[r2SCAN] NbGa2Al in I-4m2: magnitude of the Al quadrupole coupling constant = 4.16 MHz, highest Al NQR frequency = 1.25 MHz
[r2SCAN] CaLaNi4Sn2 in P-6m2, No. 187: magnitude of the La quadrupole coupling constant = 54.7 MHz, highest La NQR frequency = 11.7 MHz, electric field gradient Vzz at Sn = 17.7 ×10²¹ V/m², ηQ(Sn) = 0.00
[r2SCAN+U] Al2VO5 in Cmcm, No. 63: magnitude of the V quadrupole coupling constant = 14.2 MHz, highest V NQR frequency = 3.01 MHz
[r2SCAN+rVV10] Ba2MgPd3Sb4 in P-4m2, No. 115: magnitude of the Mg quadrupole coupling constant = 0.943 MHz, highest Mg NQR frequency = 0.283 MHz